lithium indium gallium selenide (Li2InGaSe4) [I-4, tetragonal]; DFT (PBEsol); harmonic average of the effective mass of holes over crystal directions 0.464 mₑ; Voigt–Reuss–Hill shear modulus 15.02 GPa; VRH Young's modulus 39.52 GPa; elastic tensor component C11 47.32 GPa; elastic tensor component C12 25.76 GPa
distrontium silicate (Sr2SiO4) [Fddd, orthorhombic]; DFT (PBEsol) (remark: doubtful); harmonic average of the effective mass of holes over crystal directions 2.152 mₑ